HSE06 hybrid DFT run on C-type lanthanum sesquioxide, Zr(La), on the 8a site with 6 O neighbours at a mean 2.45 Å (remark: this charge state isn't settled) finished: shortest Zr–O bond length, q = +1 = 2.16 angstrom, off-center distance of the Zr dopant, charge state +1 = 0.00 angstrom, shortest Zr–O bond length, q = -1 = 2.12 angstrom, off-center distance of the Zr dopant, charge state -1 = 0.37 angstrom
DD-RSH-CAM run on rhombohedral yttrium oxide fluoride (space group R-3m), Zr(Y) finished: shortest Zr–O bond length, q = -5 = 2.17 angstrom, off-center distance of the Zr dopant, charge state -5 = 0.42 angstrom